{"formula": "α-quartz SiO₂", "case": "Si-site P adjacent to O-site C (P_Si–C_O), charge +1, spin 1, about C1 symmetry, nucleus: O with 2 Si at 1.61 to 1.62 Å, 2.7 Å from the atom with the most spin", "xc": "r2SCAN on HSE06 geometries", "remark": "in a test radical the isotropic part was over 25% off the all-electron value", "¹⁷O hyperfine coupling (Axx + Ayy + Azz)/3 [MHz]": -11.7, "A_dip(¹⁷O) (A∥ = A_iso + 2A_dip) [MHz]": -2.73}
{"formula": "monoclinic HfO2", "sg": "P21/c", "case": "Cu on Hf's site, charge +1, spin 1, about C1 symmetry, nucleus: O with 3 Hf at 2.03 to 2.17 Å, 2.82 Å from the atom with the most spin", "xc": "r2SCAN on HSE06 geometries", "remark": "a lower, rearranged state exists; the ground state is unsure; in a test radical the isotropic part was over 25% off the all-electron value", "¹⁷O hyperfine coupling (Axx + Ayy + Azz)/3 [MHz]": -3.19, "A_dip(¹⁷O) (A∥ = A_iso + 2A_dip) [MHz]": -3.39}
{"formula": "α-Al₂O₃", "sg": "R3̄c", "case": "Al-site Zr (Zr_Al), charge -1, spin 1, about C3 symmetry, nucleus: O with 3 Al at 1.78 to 1.91 Å and 1 Zr at 2.12 Å, 2.12 Å from the atom with the most spin, mean of 3 alike", "xc": "DFT-HSE06", "¹⁷O hyperfine coupling (Axx + Ayy + Azz)/3 [MHz]": 1.52, "A_dip(¹⁷O) (A∥ = A_iso + 2A_dip) [MHz]": 2.10, "¹⁷O quadrupolar coupling constant CQ [MHz]": 2.44, "electric field gradient asymmetry parameter": 0.75, "spin-up minus spin-down electron count in the atom's Voronoi cell [electrons]": 0.101, "p contribution to the site's PAW-sphere spin magnetisation [electrons]": 0.019}
{"formula": "B4 ZnO", "case": "N interstitial defect (Nᵢ), charge +1, spin 1, about Cs symmetry, nucleus: O with 1 N at 1.25 Å and 2 Zn at 2.11 to 2.13 Å, 1.25 Å from the atom with the most spin", "xc": "DFT-HSE06", "¹⁷O hyperfine coupling (Axx + Ayy + Azz)/3 [MHz]": -27.4, "A_dip(¹⁷O) (A∥ = A_iso + 2A_dip) [MHz]": 27.0, "¹⁷O quadrupolar coupling constant CQ [MHz]": -6.89, "electric field gradient asymmetry parameter": 0.16, "spin-up minus spin-down electron count in the atom's Voronoi cell [electrons]": 0.574, "atomic s spin population ρs (PAW sphere) [electrons]": 0.009}
{"formula": "Ga1 In1 O4 Zn1", "sg": "P2/m", "case": "Ga-site Sn adjacent to O-site N (Sn_Ga–N_O), Ga and Zn ordered in rows, charge +1, spin 1/2, on the O site with 2 Ga and 2 Zn at a mean 2.03 Å, about C1 symmetry, nucleus: O with 2 Ga at 1.88 to 2.23 Å and 2 Zn at 1.95 to 1.99 Å, 2.72 Å from the atom with the most spin", "xc": "r2SCAN on HSE06 geometries", "remark": "in a test radical the isotropic part was over 25% off the all-electron value", "¹⁷O hyperfine coupling (Axx + Ayy + Azz)/3 [MHz]": -18.7, "A_dip(¹⁷O) (A∥ = A_iso + 2A_dip) [MHz]": -9.14}
{"formula": "sinoite (Si₂N₂O)", "case": "Si-site Fe (Fe_Si), charge +1, spin 3/2, about C1 symmetry, nucleus: O with 1 Si at 1.64 Å and 1 Fe at 1.74 Å, 1.74 Å from the atom with the most spin", "xc": "DFT-HSE06", "remark": "the ground state is unsure", "¹⁷O hyperfine coupling (Axx + Ayy + Azz)/3 [MHz]": -18.7, "A_dip(¹⁷O) (A∥ = A_iso + 2A_dip) [MHz]": -5.54, "¹⁷O quadrupolar coupling constant CQ [MHz]": -3.89, "electric field gradient asymmetry parameter": 0.36, "spin-up minus spin-down electron count in the atom's Voronoi cell [electrons]": 0.177, "atomic s spin population ρs (PAW sphere) [electrons]": 0.007}
{"formula": "monoclinic Ga₂O₃", "case": "Ga vacancy adjacent to O-site F (V_Ga–F_O), charge +1, spin 3/2, on the Ga site with 4 O at a mean 1.84 Å and the O site with 3 Ga at a mean 1.91 Å, about Cs symmetry, nucleus: O with 2 Ga at 1.87 to 1.99 Å, with the most spin, mean of 2 alike", "xc": "PBEsol on HSE06 geometries", "remark": "the ground state is unsure", "¹⁷O hyperfine coupling (Axx + Ayy + Azz)/3 [MHz]": -10.6, "A_dip(¹⁷O) (A∥ = A_iso + 2A_dip) [MHz]": -34.2, "¹⁷O quadrupolar coupling constant CQ [MHz]": -9.14, "spin-up minus spin-down electron count in the atom's Voronoi cell [electrons]": 0.746}
{"formula": "HfZrO4", "sg": "Pc", "case": "Cu on Hf's site, polar orthorhombic phase, Hf and Zr in alternate (001) planes, charge 0, spin 3/2, about C1 symmetry, nucleus: O with 1 Cu at 1.98 Å, 1 Hf at 2.12 Å and 2 Zr at 2.14 to 2.27 Å, 1.98 Å from the atom with the most spin", "xc": "DD-PBE0 on HSE06 geometries", "remark": "a lower, rearranged state exists", "¹⁷O hyperfine coupling (Axx + Ayy + Azz)/3 [MHz]": -18.3, "A_dip(¹⁷O) (A∥ = A_iso + 2A_dip) [MHz]": -11.3, "¹⁷O quadrupolar coupling constant CQ [MHz]": -3.37, "spin-up minus spin-down electron count in the atom's Voronoi cell [electrons]": 0.193}
{"formula": "monoclinic ZrO2", "sg": "P21/c", "case": "Al on Zr's site, charge +1, spin 1, about C1 symmetry, nucleus: O with 1 Al at 2.00 Å and 3 Zr at 2.13 to 2.36 Å, 2.89 Å from the atom with the most spin", "xc": "DD-PBE0 on HSE06 geometries", "remark": "a lower, rearranged state exists", "¹⁷O hyperfine coupling (Axx + Ayy + Azz)/3 [MHz]": -2.92, "A_dip(¹⁷O) (A∥ = A_iso + 2A_dip) [MHz]": -3.21, "¹⁷O quadrupolar coupling constant CQ [MHz]": -1.33, "spin-up minus spin-down electron count in the atom's Voronoi cell [electrons]": 0.046}
{"formula": "cubic In₂O₃", "case": "O self-interstitial adjacent to the O self-interstitial (Oᵢ–Oᵢ), charge +1, spin 1/2, about C1 symmetry, nucleus: O with 1 O at 1.33 Å and 2 In at 2.20 to 2.31 Å, part of the defect and with the most spin", "xc": "DD-PBE0 on HSE06 geometries", "¹⁷O hyperfine coupling (Axx + Ayy + Azz)/3 [MHz]": -47.5, "A_dip(¹⁷O) (A∥ = A_iso + 2A_dip) [MHz]": -99.7, "¹⁷O quadrupolar coupling constant CQ [MHz]": 14.4, "spin-up minus spin-down electron count in the atom's Voronoi cell [electrons]": 0.566}
{"formula": "rutile TiO2", "sg": "P42/mnm", "case": "vacancy of O, charge +1, spin 1/2, about Cs symmetry, nucleus: O with 3 Ti at 1.75 to 2.03 Å, 2.03 Å from the atom with the most spin", "xc": "DFT-HSE06", "remark": "the defect's images may have set the spin's place; its structure isn't quite that of the measured centre", "¹⁷O hyperfine coupling (Axx + Ayy + Azz)/3 [MHz]": 6.15, "A_dip(¹⁷O) (A∥ = A_iso + 2A_dip) [MHz]": -2.41, "¹⁷O quadrupolar coupling constant CQ [MHz]": 1.37, "electric field gradient asymmetry parameter": 0.57, "spin-up minus spin-down electron count in the atom's Voronoi cell [electrons]": 0.013, "atomic s spin population ρs (PAW sphere) [electrons]": -0.001}